Ca4PS2Cl in I4/mmm
functional: r2SCAN meta-GGA
P 3p PDOS per atom integrated over occupied states: 5.0
phosphorus 3p band centre (filled states only, valence band top at zero): -0.62 eV
S 3p PDOS per atom integrated over occupied states: 5.4
sulfur 3p band centre (filled states only, valence band top at zero): -2.39 eV
Cl 3p PDOS per atom integrated over occupied states: 5.7
chlorine 3p band centre (filled states only, valence band top at zero): -5.36 eV

Co1 F8 Ga1 Li2 in Cmmm, No. 65
functional: r2SCAN+U
Co 3d PDOS per atom integrated over occupied states: 6.6
cobalt 3d band centre (filled states only, valence band top at zero): -4.17 eV
Ga 4s PDOS per atom integrated over occupied states: 0.4
gallium 4s band centre (filled states only, valence band top at zero): -5.24 eV
Ga 4p PDOS per atom integrated over occupied states: 0.5
gallium 4p band centre (filled states only, valence band top at zero): -3.26 eV

In1 O6 Sb1 Zn2 in C2/c, No. 15
functional: r2SCAN meta-GGA
Sb 5s PDOS per atom integrated over occupied states: 0.7
antimony 5s band centre (filled states only, valence band top at zero): -8.01 eV
Sb 5p PDOS per atom integrated over occupied states: 1.1
antimony 5p band centre (filled states only, valence band top at zero): -4.53 eV
O 2p PDOS per atom integrated over occupied states: 5.1
oxygen 2p band centre (filled states only, valence band top at zero): -2.57 eV

Ag4 Al9 Sr1 in I4/mcm, No. 140
functional: r2SCAN meta-GGA
Ag 4d PDOS per atom integrated over occupied states: 9.7
Ag 4d-band center vs. E_F (occupied states): -6.30 eV
Al 3p PDOS per atom integrated over occupied states: 2.4
Al 3p-band center vs. E_F (occupied states): -4.26 eV

C2 Sn1 Ti4 Zn1 in P-6m2, No. 187
functional: r2SCAN meta-GGA
Sn 5p PDOS per atom integrated over occupied states: 2.9
C 2p PDOS per atom integrated over occupied states: 3.4
C 2p-band center vs. E_F (occupied states): -3.50 eV

Cu2 P2 Ti1 in P-3m1, No. 164
functional: r2SCAN meta-GGA
Ti 3d PDOS per atom integrated over occupied states: 2.9
Ti 3d-band center vs. E_F (occupied states): -2.91 eV
Cu 3d PDOS per atom integrated over occupied states: 9.7
Cu 3d-band center vs. E_F (occupied states): -3.94 eV
P 3p PDOS per atom integrated over occupied states: 4.2
P 3p-band center vs. E_F (occupied states): -4.48 eV

Co1 La1 Sb1 in Cmcm, No. 63
functional: r2SCAN meta-GGA
La 5d PDOS per atom integrated over occupied states: 2.3
La 5d-band center vs. E_F (occupied states): -2.18 eV
La 4f PDOS per atom integrated over occupied states: 0.2
La 4f-band center vs. E_F (occupied states): -1.69 eV
Co 3d PDOS per atom integrated over occupied states: 7.8
Co 3d-band center vs. E_F (occupied states): -2.04 eV

B2 Ba3 O12 Ti3 in P-62m, No. 189
functional: r2SCAN meta-GGA
O 2p PDOS per atom integrated over occupied states: 5.0
oxygen 2p band centre (filled states only, valence band top at zero): -2.47 eV

Cu3MoO5(SO4) in Pnma
functional: r2SCAN+U
Cu 3d PDOS per atom integrated over occupied states: 9.2
copper 3d band centre (filled states only, valence band top at zero): -3.18 eV
Mo 4d PDOS per atom integrated over occupied states: 3.4
molybdenum 4d band centre (filled states only, valence band top at zero): -4.13 eV
S 3p PDOS per atom integrated over occupied states: 1.2
sulfur 3p band centre (filled states only, valence band top at zero): -6.90 eV

Bi2 F12 Mn1 in P1, No. 1
functional: r2SCAN+U
Bi 6s PDOS per atom integrated over occupied states: 1.4
bismuth 6s band centre (filled states only, valence band top at zero): -7.46 eV
Bi 6p PDOS per atom integrated over occupied states: 0.9
bismuth 6p band centre (filled states only, valence band top at zero): -3.73 eV
Mn 3d PDOS per atom integrated over occupied states: 4.6
manganese 3d band centre (filled states only, valence band top at zero): -3.69 eV

Na1 P1 Pd1 S4 in I4/mcm, No. 140
functional: r2SCAN meta-GGA
Pd 4d PDOS per atom integrated over occupied states: 8.9
palladium 4d band centre (filled states only, valence band top at zero): -2.16 eV
P 3p PDOS per atom integrated over occupied states: 2.8
S 3p PDOS per atom integrated over occupied states: 4.6
sulfur 3p band centre (filled states only, valence band top at zero): -3.05 eV

Pt1 Sc1 Zn3 in Pm-3m, No. 221
functional: r2SCAN meta-GGA
Sc 3d PDOS per atom integrated over occupied states: 2.2
Sc 3d-band center vs. E_F (occupied states): -1.82 eV
Pt 5d PDOS per atom integrated over occupied states: 9.3
Pt 5d-band center vs. E_F (occupied states): -3.56 eV
Zn 3d PDOS per atom integrated over occupied states: 10
Zn 3d-band center vs. E_F (occupied states): -7.22 eV

In3Ga13 in Pmm2
functional: r2SCAN meta-GGA
In 5s PDOS per atom integrated over occupied states: 1.2
In 5s-band center vs. E_F (occupied states): -4.62 eV
In 5p PDOS per atom integrated over occupied states: 1.6
In 5p-band center vs. E_F (occupied states): -4.09 eV
Ga 4s PDOS per atom integrated over occupied states: 1.2
Ga 4s-band center vs. E_F (occupied states): -5.63 eV

Sn5 Te7 in C2/m, No. 12
functional: r2SCAN+rVV10
Sn 5s PDOS per atom integrated over occupied states: 1.7
Sn 5s-band center vs. E_F (occupied states): -6.72 eV
Sn 5p PDOS per atom integrated over occupied states: 2.1
Te 5s PDOS per atom integrated over occupied states: 1.8
Te 5s-band center vs. E_F (occupied states): -11.16 eV
Te 5p PDOS per atom integrated over occupied states: 4.3

Au1 Ba2 Pt3 Si4 in P-4m2, No. 115
functional: r2SCAN meta-GGA
Ba 5p PDOS per atom integrated over occupied states: 6.0
Ba 5p-band center vs. E_F (occupied states): -12.91 eV
Pt 5d PDOS per atom integrated over occupied states: 9.0
Pt 5d-band center vs. E_F (occupied states): -3.74 eV
Au 5d PDOS per atom integrated over occupied states: 9.6
Au 5d-band center vs. E_F (occupied states): -5.38 eV

F6 Li1 Rb1 Si1 in P312, No. 149
functional: r2SCAN meta-GGA
Rb 4p PDOS per atom integrated over occupied states: 6.0
rubidium 4p band centre (filled states only, valence band top at zero): -6.26 eV
Si 3p PDOS per atom integrated over occupied states: 0.6
silicon 3p band centre (filled states only, valence band top at zero): -3.75 eV
F 2p PDOS per atom integrated over occupied states: 5.7
fluorine 2p band centre (filled states only, valence band top at zero): -1.67 eV